Simulation summary

Crystal & System & Functional & Remark & Electronic reaction energy [eV] & Reaction free energy with each gas at 1 bar (200 °C) [eV] & Reaction free energy with each gas at 1 bar (300 °C) [eV] & Reaction free energy with each gas at 1 bar (400 °C) [eV] \\
\hline
the reaction Mo(N(CH3)2)4(g) + 17/6 AlH3(N(CH3)3)(g) → Mo(s) + 17/6 AlH2(N(CH3)2)(g) + 17/6 N(CH3)3(g) + HN(CH3)2(g) + 3/4 H2(g) + 1/12 N2(g) + 1/3 CH4(g) & - & optB88-vdW//rev-vdW-DF2 & this method missed its lab check, putting depositions too far uphill & -0.08 & -3.01 & -3.59 & -4.16 \\
the reaction 1/2 [Cu(iPr-amd)]2(g) + 2 Al(CH3)3(g) → CuAl(s) + Al(iPr-amd)(CH3)2(g) + 1/2 CH2CCH2(g) + 5/2 CH4(g) & iPr-amd: N,N'-diisopropylacetamidinate & rev-vdW-DF2 & this method missed its lab check, putting depositions too far uphill & -2.81 & -3.31 & -3.42 & -3.52 \\
reaction Ni(CH2CHCH2)Cp(g) + 4 N2H4(g) → Ni(s) + 8 HCN(g) + 9 H2(g) & - & optB88-vdW//rev-vdW-DF2 & this method missed its lab check, putting depositions too far uphill & 7.44 & -2.94 & -4.60 & -6.28 \\
WCl5(g) + 5/3 NH3(g) → W(s) + 5/6 N2(g) + 5 HCl(g) & - & optB88-vdW//rev-vdW-DF2 & this method missed its lab check, putting depositions too far uphill & 2.36 & -0.06 & -0.46 & -0.86 \\
reaction Ru(PhEt)(chd)(g) + 35/4 O2(g) → Ru(s) + C6H6(g) + 8 CO2(g) + 9/2 H2(g) + 3/2 H2O(g) & PhEt: ethylbenzene, chd: 1,3-cyclohexadiene & rev-vdW-DF2 & this method missed its lab check, putting depositions too far uphill & -35.06 & -38.75 & -39.38 & -40.03 \\